NbNi<sub>31</sub> (I4/mmm)
functional: r²SCAN
E<sub>form</sub>: -0.01 eV/atom